Simulation summary

r2SCAN+rVV10 run on Rb2NbPdS4 (Fddd) finished: calculated E_gap = 0.16 eV